cobalt nickel boride (CoNiB) [Ima2, no. 46]; MACE-MPA-0 (machine-learned potential); ΔH$_f$ -0.26 eV/atom
lead zinc sulfide (PbZn$_5$S$_6$) [P3m1, no. 156]; PET-OMat-S (machine-learned potential); ΔH$_f$ -0.71 eV/atom